Calculated properties

Formula  Space group  System  Theory  DOS within ~0.2 eV of EF [states/eV per atom]
Ru6Pt  R-3m  (10-11) surface, 9.3 Å film  SCAN+rVV10  1.318